Calculated properties

Q: What does PET-OMat-S (machine-learned potential) give for layered perovskite Sr2MoO4 ([100] axis strained by +2.4%, remaining dimensions unchanged)?
A: The energy relative to the unstrained cell is 2.722 meV/atom and the uniaxial stress, positive in tension is 2.478 GPa.

Q: What does DFT (LDA) give for manganese chromite (F-43m, cubic)?
A: The largest spin moment on one atom is 4.256 μB.

Task: estimate the PBE+D3(BJ) result for Ga2TeSe (P3m1) (+1.6% uniaxial strain along [11-20]).
Answer: lattice constant c 32.25 Å, density 5.241 g/cm³, mean distance to the nearest neighbour 2.517 Å, shortest distance from Ga to its first shell of neighbours 2.441 Å, longest distance from Ga to its first shell of neighbours 2.651 Å and mean transverse strain -0.396 %

Q: What does DFT (r2SCAN) give for CsHgMoS4 (F-43m, cubic)?
A: The formation energy is -0.5 eV per atom.